DFT results

When C2GeSi (space group C2/m) is calculated with GFN1-xTB (tight binding), the volume is 11.7 Å³ per atom.